crystal, symmetry, system, functional, remark, surface energy [J/m2]
ordered Mg0.5Zn0.5Te, "I-42d, no. 122", "(110) surface plane, 20.0 Å thick film", MS-PBEl, doubtful: it includes the strain energy of another functional's geometry, 0.27
PbSnPo2, "R-3m, no. 166", "(10-10) surface plane, 8.0 Å thick film", r2SCAN+SOC, doubtful: it includes the strain energy of another functional's geometry, 0.24
CoPt2Cu2, "R-3m, no. 166", "(10-11) surface plane, 4.6 Å thick film", EAM (force field), -, 2.44
Ta3TiVC5, I4mm, "(110) surface, 8.7 Å film", PBEsol, -, 1.70
Y5AuSe4, "I4/m, no. 87", "(100) surface plane, 4.5 Å thick film", SevenNet-l3i5 (machine-learned potential), -, 0.69
NbRuGe, "P-6m2, no. 187", "(11-20) surface plane, 4.2 Å thick film", HSE06, doubtful: it includes the strain energy of another functional's geometry, 2.27
BaSiSe3, C2/m, "(001) surface, 21.3 Å film", HSE06, -, 0.11
CoCuAl, P21/m, "(100) surface, 15.4 Å film", LDA, doubtful: it includes the strain energy of another functional's geometry, 2.28